Formula; Case; Method; Distance from the Se atom to its nearest neighbour, In (charge 0) [Å]; Displacement of the Se atom from the lattice site (charge 0) [Å]
bixbyite In2O3; Se substitutional on O (Se_{O}); HSE06 hybrid DFT; 2.41; 0.29